| Formula | Space group | Case | Theory | Remark | ΔEf [eV] |
|---|---|---|---|---|---|
| HfPd4Se5Te5 | #156 | neutral Te vacancy (site 3 of 5), 45-atom cell, μi = μi(pure element) | optB88-vdW | doubtful: it includes the strain energy of another functional's geometry | 0.79 |
| Cs2Sb | #62 | neutral Sb vacancy (11-fold site), 48-atom supercell, Cs-rich conditions | PET-OMat-S+D3(BJ) (machine-learned potential) | - | 0.22 |